1. NdNi₂Sb₂(101) slab (No. 129): r2SCAN (remark: on (101), next to Nd and Ni) DFT-r2SCAN energy of side-by-side CH₄ dissociation products -0.43 eV
2. AcCuSn(10-12) slab (No. 194): r2SCAN (remark: on (10−12), nearest to Cu) DFT-r2SCAN energy of side-by-side CH₄ dissociation products -0.18 eV
3. Eu₂Pd₂In(11-1) slab (No. 15): r2SCAN DFT-r2SCAN energy of side-by-side CH₄ dissociation products 0.12 eV, r²SCAN adsorption energy E_ads of molecularly adsorbed CH₄ -0.18 eV